Computed values

We ran PBEsol on an isolated sheet of BiSbSe<sub>2</sub>Te (in-plane strain: +0.75%, biaxial) and found that its frequency of the lowest Γ-point optical mode (negative values denote imaginary frequencies) is 47.06 cm⁻¹. We ran MEAM (force field) on FePd [P6<sub>3</sub>/mmc] (-1% (0001) biaxial strain) and found that its volume per atom is 13.5 A^3/atom. We ran PBEsol on CsBMo<sub>2</sub>O<sub>8</sub> [P-3m1] (remark: doubtful) and found that its CBM effective mass is 3.14 m_e. We ran TPSS on an isolated sheet of Si and found that its frequency of the lowest Γ-point optical mode (negative values denote imaginary frequencies) is -113.5 cm⁻¹.